Computed values

We ran r²SCAN on rhombohedral ZnAuCu2Y4 [R-3m, no. 166] and found that its L* value is 70, its colour parameter a* is 2, its CIE 1976 b* coordinate is 7 and its CIELAB chroma C* is 7.

We ran r2SCAN+rVV10 on CICl2F3 [Cmce] and found that its C 2p orbital occupancy per atom is 1.3, its carbon 2p band centre (filled states only, valence band top at zero) is -9.11 eV, its I 5p orbital occupancy per atom is 3.9, its iodine 5p band centre (filled states only, valence band top at zero) is -3.29 eV, its Cl 3p orbital occupancy per atom is 5.4 and its chlorine 3p band centre (filled states only, valence band top at zero) is -1.91 eV.